Computed values

Formula  Space group  Functional  Spin Hall conductivity (HSE06) [ħ/e S/cm]  HSE06 spin Hall conductivity with spin polarization parallel to the spin current [ħ/e S/cm]
Bi3In4Sb  Fm-3m, no. 225  HSE06, intrinsic part, bands filled at 300 K  205  0